Computed values

formula & system & theory & remark & doping-induced energy shift of the fourth-lowest CBM-derived level [eV] & spectral weight of the fourth-lowest split conduction-band-edge level [%] \\
\hline
4H-SiC (P63mc) with Mg on 2.78% of the C sites (1.3×10²¹ cm⁻³) & periodic array of neutral dopants, site beside 4 Si (quasi-cubic), at the undoped r2SCAN lattice, site symmetry 1, no spin-orbit coupling & HSE06 on r²SCAN geometries & not checked against measurements; another form is close in energy, and other methods may prefer it & 0.430 & 23 \\